At the r2SCAN level, Pb₃Zn₃S₅Te (No. 156) shows a volumetric mass density of 5.459 g/cm3, a mean distance to the closest neighbouring atom of 2.500 Å, a lattice constant a of 4.028 Å, a lattice parameter c of 23.94 Å and a mean distance d_avg of the 4 nearest atoms from the Pb site of 2.899 Å.
According to PBE, YLuAl₂O₆ (yttrium lutetium aluminum oxide) (No. 121) has a volumetric mass density of 6.782 g/cm3, a mean distance to the closest neighbouring atom of 1.967 Å, a lattice constant a of 5.224 Å, a lattice parameter c of 7.425 Å and a mean distance d_avg of the 12 nearest atoms from the Y site of 2.633 Å.
At the PBEsol level, tellurium (No. 221) ((110) plane strained biaxially by +0.75%) shows a volumetric mass density of 6.731 g/cm3, a mean distance to the closest neighbouring atom of 3.149 Å, a shortest Te–X distance (X in the first shell) of 3.149 Å, a largest Te–ligand distance in the first coordination shell of 3.175 Å and an ε⊥ (normal to the (110) plane) of -0.897 %. Measurements on unstrained Te (hexagonal-rhombohedral, P3121) find a density of 6.24 g/cm³ (293 K).
At the PBE level, KLaHf₂O₆ (potassium lanthanum hafnium oxide) (No. 25) shows a volumetric mass density of 7.425 g/cm3, a mean distance to the closest neighbouring atom of 2.191 Å, a lattice constant a of 4.111 Å, a b-axis lattice constant of 8.297 Å, a lattice parameter c of 4.138 Å and a mean distance d_avg of the 6 nearest atoms from the Hf site of 2.080 Å.
At the r2SCAN level, LiIn₃ intermetallic (No. 194) shows a volumetric mass density of 6.301 g/cm3, a mean distance to the closest neighbouring atom of 3.160 Å, a lattice constant a of 6.455 Å, a lattice parameter c of 5.133 Å and a mean distance d_avg of the 12 nearest atoms from the In site of 3.201 Å.
At the PBEsol level, MnFePtCo9 (P3m1) shows a volumetric mass density of 10.53 g/cm3, a mean distance to the closest neighbouring atom of 2.469 Å, a lattice constant a of 4.994 Å, a lattice parameter c of 6.108 Å and a mean distance d_avg of the 12 nearest atoms from the Co site of 2.496 Å.
At the PBEsol level, GaAlO₃ (gallium aluminum oxide) (No. 221) shows a volumetric mass density of 4.997 g/cm3, a mean distance to the closest neighbouring atom of 1.969 Å, a lattice constant a of 3.636 Å and a mean distance d_avg of the 12 nearest atoms from the Ga site of 2.571 Å.
According to PBE, Al₂PAs (No. 8) has a volumetric mass density of 2.996 g/cm3, a mean distance to the closest neighbouring atom of 2.409 Å, a lattice constant a of 13.17 Å, a b-axis lattice constant of 3.972 Å, a lattice parameter c of 6.880 Å and a lattice angle β of the conventional cell of 100.0 deg.